Simulation summary

| compound | space group | system | method | remark | result |
|---|---|---|---|---|---|
| Ni5Si | P-62m | (10-10) surface, 3.7 Å film | r²SCAN | - | surface energy σ 2.40 J/m2 |
| (001) N2ScY surface | I41/amd, no. 141 | 9.3 Å thick | rev-vdW-DF2 | doubtful: it includes the strain energy of another functional's geometry | surface energy σ 1.29 J/m2 |
| (101) Mo2RhV3 surface | P4/mmm, no. 123 | 5.7 Å thick | r²SCAN | - | surface energy σ 3.05 J/m2 |
| (100) RbSbSr surface | P4/nmm, no. 129 | 11.2 Å thick | HSE06 | - | surface energy σ 0.36 J/m2 |
| Al2Ca4N | - | (110)-oriented film, around 8 Å in thickness, indices relative to the ordered structure's axes | HSE12s | - | calculated electronic band gap 0.00 eV |
| (11-20) Al3As5BGa surface | R3m, no. 160 | 7.8 Å thick | HSE06 | - | ⟨d_NN⟩ 2.316 angstrom; film thickness (nucleus to nucleus) 6.596 angstrom; minimum atomic pair distance r_min 2.029 angstrom |
| (001) In3Te surface | Pnma, no. 62 | 9.7 Å thick | PBEsol | - | work function φ 3.95 eV |
| SnGe | R3m | neutral Sn vacancy (site 5 of 7), 42-atom cell | HSE06 | - | density of states N(E) averaged over approximately E_F ± 0.4 eV 0.168 states/eV per atom |
| Ca2PdAu | P21/m | (010) surface, 6.7 Å film | MS0 | doubtful: it includes the strain energy of another functional's geometry | surface energy σ 0.88 J/m2 |
| BiGeScTe4 | R3m, no. 160 | two-dimensional crystal, 1L nanosheet | vdW-DF2 | - | calculated lowest direct bandgap 0.952 eV |
| (100) Pd2Si2Sr surface | I4/mmm, no. 139 | 4.3 Å thick | PBEsol | - | work function φ 3.64 eV |
| Cr7Se8 | C2/m | neutral O interstitial, 30-atom cell | mBEEF | - | density of states N(E) averaged over approximately E_F ± 0.4 eV 0.445 states/eV per atom; degree of spin polarisation around E_F 3.79 %; net magnetic moment of the simulation cell (spin only) 7.063 μ_B; largest local magnetic moment (spin contribution) 3.716 μ_B |
| Mo2S8WZr | P-6m2, no. 187 | Cr incorporated on the Mo sublattice, 1-in-6 replacement | r²SCAN+rVV10 | - | density of states N(E) averaged over approximately E_F ± 0.4 eV 0.144 states/eV per atom |
| La2Sn2Sr | P4/mbm, no. 127 | - | r²SCAN | - | cell parameter a 9.072 angstrom; c-axis length 4.203 angstrom |
| Al3Ga4N7 | Cm, no. 8 | Mn incorporated on the Al sublattice (site 2 of 3), dopant: Mn, 11.1% | PBEsol | - | calculated HOMO-LUMO gap 0.139 eV |
| As5Ga6Sb | P31m, no. 157 | neutral Cu interstitial defect, 36-atom host supercell, chemical potentials taken from the elemental phases | PBEsol | doubtful | formation energy E_f 1.58 eV |
| TaNb3AsP3 | Cm | Sb substituting for P (site 5 of 6), 1 in 12 | r²SCAN+SOC | doubtful: it includes the strain energy of another functional's geometry | energy of substitution 2.57 eV |
| (10-11) NiPt2Si4 surface | R-3m, no. 166 | 9.7 Å thick | r²SCAN | - | density of states N(E) averaged over approximately E_F ± 0.2 eV 0.374 states/eV per atom |
| LaGa | C2/c | Pb substituting for Ga, 1 in 14 | PBEsol | - | energy of substitution 0.04 eV |
| (001) Hf5Ru6Sn surface | Immm, no. 71 | 13.6 Å thick | r²SCAN | - | surface energy σ 2.76 J/m2 |
| LaBi2Sb2 | Cmcm | - | PBEsol | without LO-TO splitting | maximum zone-center phonon frequency (no LO-TO splitting) 141 cm^-1 |
| AuAsO4 | C2/c | - | PBEsol | doubtful: it relaxed to a cell whose proportions differ from the given one's by over 8% | calculated electronic band gap 1.90 eV |
| S10Ta2W3 | P1, no. 1 | Se incorporated on the S sublattice (site 10 of 10), 1-in-20 replacement | HSE06+D3(BJ) | - | density of states N(E) averaged over approximately E_F ± 0.4 eV 0.224 states/eV per atom |
| AsO6SbSc2 | Pm, no. 6 | - | HSE12s | - | calculated electronic band gap 5.08 eV |